First-principles data

hydrogen-occupied oxygen vacancy (one H) in a-In-Ga-Zn-O, metal atomic ratio In:Ga:Zn = 2:1:3 (mean over sites, Fermi level at the conduction band minimum, against ½O2 and ½H2) was studied in r2SCAN (remark: a learned potential made the glass; not checked against measurements; some of its traps are shallow in r2SCAN, and may ionise in a larger cell), where its E^f (q = -1) equals 4.88 eV.

hydroxyl-terminated anatase TiO2(001) (4.7 μ1-OH nm⁻²) after HF adsorption at 6.2 nm⁻² (periodic surface cell, 1.28 nm² in area) was studied in HSE06//r2SCAN+rVV10 (remark: a rebuilt layer, which a real surface needn't reach), where its HOMO level of the slab's upper half relative to vacuum equals -8.13 eV and its conduction band edge of the slab's upper half on the absolute (vacuum) scale equals -4.33 eV.

an anatase TiO2 supercell of 12 formula units with 2 Ti replaced by Lu and 1 O vacancy (stress-free P1 structure, lowest-energy arrangement identified, parent anatase axes, a ≤ b) was studied in LDA (remark: the same calculation in r2SCAN+rVV10 missed its lab check), where its frequency of the soft mode polarized along a equals 257 cm^-1, its soft-mode frequency along the b axis equals 86 cm^-1, its ω_soft (E ∥ c) equals 373 cm^-1, its ratio of the soft-mode dielectric strength to the ionic permittivity along a equals 0.10, its relative weight of the soft mode in the phonon part of the permittivity (E ∥ b) equals 0.19 and its proportion of the ionic dielectric response along c arising from the soft phonon equals 0.12.

CHCHCHCHCCH* + O* -> CHCCHCHCCH* + OH* on Mo (111) was studied in r2SCAN+rVV10//rev-vdW-DF2 (remark: not checked against measurements), where its reaction energy with each species adsorbed separately equals -0.49 eV.

single Bi adatom on a free-standing pristine GaS monolayer was studied in rev-vdW-DF2 on r2SCAN+rVV10 geometries (remark: the same calculation in r2SCAN+rVV10 missed its lab check), where its binding energy at the global-minimum site with respect to the free atom, positive if bound equals 0.24 eV and its ΔETS for atom permeation, referenced to the gas-phase atom equals 2.78 eV.

Ruthenium in an interstitial position in sinoite (disilicon dinitride oxide) was studied in HSE06 (remark: a lower state may be missing; this method missed its lab check on levels), where its ZPL position for hole capture by a center of charge 0 equals 3.51 eV, its lattice relaxation energy for hole capture by the 0 charge state equals 2.33 eV, its mean phonon energy ħω for hole capture at q = 0 equals 50 meV, its classical energy barrier for hole capture by multiphonon emission at charge 0 equals 0.15 eV, its emission peak energy for radiative hole capture in charge state 0 equals 1.18 eV and its spectral width of the emission at T = 300 K (h⁺ capture, initial q = 0) equals 0.93 eV.

Within r2SCAN+rVV10//rev-vdW-DF2, the overall reaction Mo(C6H6)2 (g) + 2SiHCl3 (g) + 2H2 (g) → MoSi2 (s) + 2C6H6 (g) + 6HCl (g) (remark: this method missed its lab check, putting depositions too far uphill) is found to have a ΔE_elec of reaction of 1.75 eV, a free energy of reaction, ΔGr, at 200 °C and a partial pressure of 1 bar for each gas of -0.30 eV, a free energy of reaction, ΔGr, at 300 °C and a partial pressure of 1 bar for each gas of -0.73 eV and a free energy of reaction, ΔGr, at 400 °C and a partial pressure of 1 bar for each gas of -1.15 eV.

Within ωB97M-V//r2SCAN+rVV10, the reaction La* + 3 F* + 3 SiBr4(g) → La vacancy + LaBr3(g) + 3 SiFBr3(g) at a top La atom (originally bonded to 9 F) on LaF3(0001) (periodic surface cell, 1.33 nm² in area) (remark: r2SCAN+rVV10 missed its lab check on which materials etch) is found to have an overall reaction energy, normalized per atom removed of 4.87 eV.

Within HSE06 on r2SCAN geometries, an O atom (bonded to 2 In, 1 Ga and 1 Zn; 2.77 Å from the defect) at an O vacancy holding one H (charge +1; as H on metal; the missing O was bonded to 1 In, 1 Ga and 1 Zn; nearest metals In at 1.9 Å, Ga at 2.3 Å, Zn at 2.4 Å, In at 2.8 Å and In at 3.4 Å) in amorphous-phase InGaZnO4 (remark: such values missed their lab check; a learned potential made the glass) is found to have a NQCC C_Q for ¹⁷O of -3.02 MHz.

polar orthorhombic (Pca21) ZrO2 with Y on 12.5% of the cation sites and compensating vacancies on 3.12% of the O sites, with the dopants filling adjacent cation planes in turn, normal to the polar phase's a axis (stress-free, Zr28Y4O62 cell, single domain, axis 1 the long one and 3 along the polarization as counted from fluorite) was studied in LDA (remark: not checked against measurements; the polar phase is strongly distorted), where its C44 equals 71 GPa, its C55 equals 68 GPa and its C66 equals 90 GPa.

the cleavage of the Zr–O bond by HCl in water for the ZrF3-OZr(OH)3 cluster model of ZrO2 (with 3 extra waters treated explicitly, 1 mol L⁻¹ preassembled etchant, metal first coordinates the incoming group) was studied in r2SCAN-D4/SMD//B3LYP-D4 (remark: this method missed its lab check; the change with temperature is unreliable; the metal has fewer neighbors than in many solids, so may react far more easily than its film; the metal may hold too few waters; ωB97M-V's barriers on metals are below measured ones; forms with a further bridge, which can be much lower, were left out), where its log10 of the Eyring rate constant per bond (s⁻¹) at 80 °C and 1 M preassociated etchant equals 4.3.

Within r2SCAN, Cl replacing Ru at the coincidence heterointerface of RuAl(110) and the Ta-terminated (0001) face of WC-prototype TaN (solute replacing Ru, d = 0.4 Å from the interface plane, solute density 1/1.51 nm⁻², coincidence cell 6:10, twist 24.7°, ε(TaN) = 1.6%, -0.5%) (remark: not checked against measurements; an idealized interface, with no sites tried inside the TaN) is found to have a segregation energy relative to a substitutional site in bulk RuAl (negative = favorable segregation) of 0.04 eV.